{"compound": "GaN (P63mc) with Sn on 6.25% of the N sites (2.7×10²¹ cm⁻³)", "system": "periodic array of neutral dopants, at the undoped r2SCAN lattice, no spin-orbit coupling", "method": "TASK on r2SCAN geometries", "remark": "not checked against measurements", "calculated first moment of the minority-spin Sn p-derived in-gap band, measured from the VBM [eV]": 1.41, "calculated lower edge of the minority-spin Sn p in-gap level relative to the valence band maximum [eV]": 0.90, "calculated E_top of the minority-spin Sn p gap level − E_VBM [eV]": 1.99, "fractional occupation of the minority-spin Sn p level within the gap [%]": 100, "minority-spin Sn p gap-level weight on Sn [%]": 35}